Computed values

- bare amorphous Al2O3, C atom (bonded to 2 H, O and C) of intact adsorbed EtOH, coverage 0.90 per nm²: PBEsol ΔSCF on r2SCAN+rVV10 geometries (remark: not checked against measurements; one small patch, and a learned potential made the glass; at best metastable, as a reacted form is lower) C 1s XPS binding-energy shift from gaseous ethanol C bonded to 2 H, O and C 0.80 eV
- bare monoclinic HfO2(001), C atom (bonded to 3 H and Al; one of 2 alike) of intact adsorbed AlMe2Cl, coverage 0.95 per nm²: r2SCAN ΔSCF on r2SCAN+rVV10 geometries (remark: not checked against measurements; the surface is metastable, as it has a lower form; a bond of the surface opens) C 1s core-level shift (CLS) referenced to C coordinated by 3 H and Al in the free AlMe2Cl molecule -1.56 eV, initial-state C 1s core-level binding-energy shift (reference: C bonded to 3 H and Al in gaseous AlMe2Cl) -0.59 eV, C 1s CLS final-state contribution (ref. C bonded to 3 H and Al, gaseous AlMe2Cl) -0.97 eV
- bare cubic TaN(100), distorted, C atom (bonded to 3 H and C; one of 3 alike) of intact adsorbed dicobalt hexacarbonyl tert-butylacetylene, coverage 0.65 per nm²: RPBE ΔSCF on r2SCAN+rVV10 geometries (remark: not checked against measurements; the thin slab distorts; the surface is metastable, as it has a lower form; a lower magnetic state wasn't used; partly dissociated, with a bond stretched by over 18%; the slab is probably too thin, so it may be 0.4 eV off; the hole is probably overscreened in this small cell; a charge-transfer final state, so the main line may lie higher) core-level C 1s binding-energy shift (relative to C bonded to 3 H and C in gaseous CCTBA, after adding the adsorbate-free surface's work function) -2.52 eV
- α-cristobalite SiO2(101) with 4.9 single silanols per nm², C atom (in a molecule with no bond to the surface; bonded to 3 H and O; one of 3 alike) of intact adsorbed Si(nPr)(OMe)3, coverage 0.61 per nm²: HSE06 ΔSCF on r2SCAN+rVV10 geometries (remark: not checked against measurements) core-level C 1s binding-energy shift (relative to C bonded to 3 H and O in gaseous Si(nPr)(OMe)3, a mean over 3 such atoms) 0.30 eV
- clean Mo(110), C atom (bonded to 3 H and C; one of 3 alike) of intact adsorbed (3-aminopropyl)triethoxysilane, areal coverage of 0.65 per square nanometer: r2SCAN ΔSCF on r2SCAN+rVV10 geometries (remark: not checked against measurements; the hole is probably overscreened in this small cell) core-level C 1s binding-energy shift (relative to C bonded to 3 H and C in gaseous APTES, after adding the adsorbate-free surface's work function) 0.01 eV, final-state (screening) part of the C 1s shift (relative to C bonded to 3 H and C in gaseous APTES, after adding the adsorbate-free surface's work function) -1.94 eV
- hydroxylated monoclinic ZrO2(-111), with 4.5 bridging OH per nm², C atom (bonded to 2 H and 2 C; one of 2 alike) of intact adsorbed BuPO3H2, coverage 0.75 per nm²: PBEsol ΔSCF on r2SCAN+rVV10 geometries (remark: not checked against measurements; at best metastable, as a reacted form is lower) core-level C 1s binding-energy shift (relative to C bonded to 2 H and 2 C in gaseous BuPO3H2, a mean over 2 such atoms) -0.66 eV
- Si(100)-2×1 surface saturated with H–Si–Si–OH dimers, all oriented the same way within a row, C atom (in a molecule with no bond to the surface; bonded to 3 H and N; one of 3 alike) of intact adsorbed NMe3, areal coverage of 0.85 per square nanometer: PBEsol ΔSCF on r2SCAN+rVV10 geometries (remark: not checked against measurements; the surface is metastable, as it has a lower form) core-level C 1s binding-energy shift (relative to C bonded to 3 H and N in gaseous NMe3) -0.64 eV
- hydroxylated hexagonal (wurtzite) ZnO(10-10) with terminal OH at 3.0, bridging OH at 3.0 and H2O at 3.0 per nm², C atom (in C4H12NSi; bonded to 3 H and C; one of 2 alike) of the adsorbed product of the step O-H* + SiH2(NEt2)2 → O-SiH2(NEt2)* + HNEt2, areal coverage of 0.75 per square nanometer: PBEsol ΔSCF on r2SCAN+rVV10 geometries (remark: not checked against measurements; the product may have lower forms) C 1s chemical shift with respect to C bonded to 3 H and C in BDEAS vapor -0.87 eV
- bare TiN(100), C atom (in C6H5CoO; bonded to O and Co, and to Ti of the surface) of the adsorbed product of the step CoCp(CO)2 → Co(C5H5)(CO)* + CO*, coverage 0.86 per nm²: RPBE ΔSCF on r2SCAN+rVV10 geometries (remark: not checked against measurements; the product may have lower forms) C 1s binding energy plus the adsorbate-free surface's work function, minus the 1s binding energy of C bonded to O and Co in gas-phase CoCp(CO)2 -4.59 eV
- SiO2 on the polar faces of 4H-SiC, added C atom (bonded to 4 C at 1.61 to 1.69 Å; 5.8 Å into the 4H-SiC from the interface at the Si face (0001) of 4H-SiC) at C on Si's site (charge 0; 5.8 Å into the 4H-SiC from the interface at the Si face (0001) of 4H-SiC) in a stack: HSE06 ΔSCF (remark: atoms' shifts narrowly missed their lab check; one small model of the interface) C 1s binding energy minus its average over interior sites of the 4H-SiC without the defect 3.32 eV
- AlN(0001) with a 3:4 ratio of adsorbed F to top-layer Al, C atom (bonded to 3 H and N; C-N 1.52 Å) of intact adsorbed SiMe3(NMe2), areal coverage of 1.00 per square nanometer: HSE06 ΔSCF on r2SCAN+rVV10 geometries (remark: not checked against measurements; the slab has an unscreened polarization field; a bond of the surface opens) XPS chemical shift of C 1s with respect to C bonded to 3 H and one N in gaseous (dimethylamino)trimethylsilane -0.22 eV
- Ru(0001), with a full layer of H in fcc hollows, C atom (bonded to 2 H, C and Si) of intact adsorbed (3-aminopropyl)triethoxysilane, coverage 0.63 per nm²: r2SCAN ΔSCF on r2SCAN+rVV10 geometries (remark: not checked against measurements; at best metastable, as a reacted form is lower; the hole is probably overscreened in this small cell) core-level C 1s binding-energy shift (relative to C bonded to 2 H, C and Si in gaseous APTES, after adding the adsorbate-free surface's work function) 0.10 eV, final-state (screening) part of the C 1s shift (relative to C bonded to 2 H, C and Si in gaseous APTES, after adding the adsorbate-free surface's work function) -1.19 eV
- clean Cu(111), C atom (bonded to 3 H and N; one of 8 alike) of intact adsorbed Ge(NMe2)4, areal coverage of 1.14 per square nanometer: r2SCAN ΔSCF on r2SCAN+rVV10 geometries (remark: not checked against measurements; the hole is probably overscreened in this small cell) core-level C 1s binding-energy shift (relative to C bonded to 3 H and N in gaseous Ge(NMe2)4, after adding the adsorbate-free surface's work function) -0.31 eV, final-state (screening) part of the C 1s shift (relative to C bonded to 3 H and N in gaseous Ge(NMe2)4, after adding the adsorbate-free surface's work function) -2.17 eV
- Ir(111) slab with a p(2×2) array of O adatoms in threefold fcc positions (¼ monolayer), C atom (bonded to 2 H, N and C; one of 2 alike) of intact adsorbed HNEt2, areal coverage of 0.98 per square nanometer: r2SCAN ΔSCF on r2SCAN+rVV10 geometries (remark: not checked against measurements) core-level C 1s binding-energy shift (relative to C bonded to 2 H, N and C in gaseous HNEt2, after adding the adsorbate-free surface's work function) -0.50 eV, initial-state part of the C 1s shift (relative to C bonded to 2 H, N and C in gaseous HNEt2, after adding the adsorbate-free surface's work function) 1.70 eV, final-state (screening) part of the C 1s shift (relative to C bonded to 2 H, N and C in gaseous HNEt2, after adding the adsorbate-free surface's work function) -2.20 eV
- 4H-SiC (P63mc), P–Sc complex (PC–ScSi), 4H polytype, charge 0, on the C site with 4 Si at 1.89 Å and the Si site with 4 C at 1.88 to 1.89 Å, atom: C with 3 Si at 1.82 to 1.84 Å and 1 Sc at 2.08 Å, 2.1 Å from the defect: r2SCAN ΔSCF (remark: such values missed their lab check) C 1s BE shift referenced to the same crystallographic site in the pristine host -1.10 eV, C 1s core-level binding energy shift relative to the average over C sites in the perfect crystal -1.13 eV, initial-state component of the carbon 1s XPS chemical shift, referenced to the same crystallographic site in the defect-free host -1.01 eV, final-state contribution to the C 1s core-level shift relative to the same site in the perfect crystal -0.09 eV
- β-Si3N4(0001):F,NH (6.0 and 6.0 nm⁻²), C atom (bonded to 3 H and O; one of 4 alike) of intact adsorbed Hf(OMe)4, areal coverage of 0.67 per square nanometer: PBEsol ΔSCF on r2SCAN+rVV10 geometries (remark: not checked against measurements; at best metastable, as a reacted form is lower) C 1s XPS chemical shift from C bound to 3 H and one O in gas-phase hafnium(IV) methoxide -0.72 eV
- bare InP (110) substrate, C atom (bonded to O and 2 C) of intact adsorbed hexafluoroacetylacetone (enol), areal coverage of 0.68 per square nanometer: HSE06 ΔSCF on r2SCAN+rVV10 geometries (remark: not checked against measurements) C 1s core-electron binding energy (CEBE) shift relative to C attached to O and 2 C in hexafluoroacetylacetone vapor, with heavy neighbors 1.23, 1.43 and 1.54 Å away -3.57 eV
- clean W(110), C atom (in C11H10Co2O5; bonded to O and Co, and to 3 W of the surface; one of 3 alike) of the adsorbed product of the step CCTBA → CO* + C11H10Co2O5* (CCTBA dissociates at its Co-C bond), areal coverage of 0.88 per square nanometer: RPBE ΔSCF on r2SCAN+rVV10 geometries (remark: not checked against measurements; the product may have lower forms) core-level C 1s binding-energy shift (relative to C bonded to O and Co in gaseous CCTBA, a mean over 6 such atoms, after adding the adsorbate-free surface's work function) -3.41 eV
- unpassivated germanium (100) in the p(2×2) tilted-dimer structure, C atom (bonded to 3 H and C; one of 4 alike) of intact adsorbed SiH3(NiPr2), areal coverage of 0.78 per square nanometer: r2SCAN ΔSCF on r2SCAN+rVV10 geometries (remark: not checked against measurements) C 1s core-level shift (CLS) from the line of C with bonds to 3 H and to C in gas-phase SiH3(NiPr2) -0.20 eV, initial-state contribution to the C 1s core-level shift relative to C bonded to 3 H and C in gas-phase SiH3(NiPr2) 0.89 eV, relaxation contribution to the C 1s chemical shift, referenced to carbon bonded to 3 H and one C in the free SiH3(NiPr2) molecule -1.09 eV